Ge (Fd-3m) with Cd on 1.56% of the Ge sites (6.8×10²⁰ cm⁻³), periodic array of neutral dopants, at the undoped r2SCAN lattice, no spin-orbit coupling, conduction band edge taken at L by r²SCAN (remark: the same calculation in HSE06 missed its lab check; the band is ill-defined at some k-points; the mass is rough, as the band is strongly mixed) => optical effective mass of the holes 0.336 m_e, unscreened plasma energy 2.37 eV